SrCa7Mn6Ti2O23 (P1) by r2SCAN+U -> elastic tensor component C11 297 GPa, elastic tensor component C12 121 GPa, elastic tensor component C13 107 GPa, elastic tensor component C22 271 GPa, elastic tensor component C23 131 GPa, elastic tensor component C33 242 GPa
MgMnScS4 (C2/c) by r2SCAN meta-GGA -> elastic tensor component C44 34.8 GPa, elastic tensor component C55 36.1 GPa, elastic tensor component C66 40.5 GPa, elastic tensor component C15 -3.2 GPa, elastic tensor component C25 1.7 GPa, elastic tensor component C35 -4.6 GPa
anhydrous sodium sulfate-V by r2SCAN meta-GGA -> elastic tensor component C11 89.5 GPa, elastic tensor component C12 27.9 GPa, elastic tensor component C13 31.1 GPa, elastic tensor component C22 76.4 GPa, elastic tensor component C23 17.3 GPa, elastic tensor component C33 122 GPa
AlLa3Ge3 (Imm2) by r2SCAN meta-GGA -> elastic tensor component C11 127 GPa, elastic tensor component C12 56.5 GPa, elastic tensor component C13 29.7 GPa, elastic tensor component C22 95.9 GPa, elastic tensor component C23 40.6 GPa, elastic tensor component C33 142 GPa
AlZn3Ni2La2 (Cm) by r2SCAN meta-GGA -> elastic tensor component C44 67.1 GPa, elastic tensor component C55 37.2 GPa, elastic tensor component C66 25.0 GPa, elastic tensor component C15 -1.0 GPa, elastic tensor component C25 -0.8 GPa, elastic tensor component C35 -2.6 GPa
NiDyGe3 (Cmmm) by r2SCAN meta-GGA -> elastic tensor component C11 197 GPa, elastic tensor component C12 69.1 GPa, elastic tensor component C13 49.7 GPa, elastic tensor component C22 264 GPa, elastic tensor component C23 52.5 GPa, elastic tensor component C33 187 GPa
CaCoSi2 (P21/m) by r2SCAN meta-GGA -> elastic tensor component C11 231 GPa, elastic tensor component C12 64.8 GPa, elastic tensor component C13 46.2 GPa, elastic tensor component C22 210 GPa, elastic tensor component C23 72.6 GPa, elastic tensor component C33 195 GPa
OsHo3 (Pnma) by r2SCAN meta-GGA -> elastic tensor component C44 28.5 GPa, elastic tensor component C55 43.7 GPa, elastic tensor component C66 39.3 GPa
TiZrAs2Te2 (Imm2) by r2SCAN meta-GGA -> elastic tensor component C44 65.8 GPa, elastic tensor component C55 89.4 GPa, elastic tensor component C66 53.8 GPa
GaZnAg6Ba2 (R-3m) by r2SCAN meta-GGA -> elastic tensor component C11 82.5 GPa, elastic tensor component C12 41.5 GPa, elastic tensor component C13 41.8 GPa, elastic tensor component C33 68.4 GPa, elastic tensor component C44 16.9 GPa, elastic tensor component C14 -9.8 GPa
ZrF4·3H2O (P-1) by r2SCAN+rVV10 -> elastic tensor component C44 38.9 GPa, elastic tensor component C55 20.4 GPa, elastic tensor component C66 10.4 GPa, elastic tensor component C14 4.3 GPa, elastic tensor component C15 0.6 GPa, elastic tensor component C16 3.6 GPa
V2O2CN2 (P-3m1) by r2SCAN meta-GGA -> elastic tensor component C11 256 GPa, elastic tensor component C12 121 GPa, elastic tensor component C13 127 GPa, elastic tensor component C33 396 GPa, elastic tensor component C44 18.0 GPa, elastic tensor component C14 -5.5 GPa
GaCo2Zr2 (Immm) by r2SCAN meta-GGA -> elastic tensor component C11 203 GPa, elastic tensor component C12 102 GPa, elastic tensor component C13 120 GPa, elastic tensor component C22 253 GPa, elastic tensor component C23 87.4 GPa, elastic tensor component C33 208 GPa
Cd2Ge2As3P (C2) by r2SCAN+rVV10 -> elastic tensor component C46 0.6 GPa
In2CrWO8 (Cmmm) by r2SCAN+U -> elastic tensor component C11 480 GPa, elastic tensor component C12 46.0 GPa, elastic tensor component C13 165 GPa, elastic tensor component C22 300 GPa, elastic tensor component C23 107 GPa, elastic tensor component C33 398 GPa
SnAuPd6 (C2/m) by r2SCAN meta-GGA -> elastic tensor component C44 51.2 GPa, elastic tensor component C55 36.3 GPa, elastic tensor component C66 64.4 GPa, elastic tensor component C15 -30.2 GPa, elastic tensor component C25 9.8 GPa, elastic tensor component C35 27.5 GPa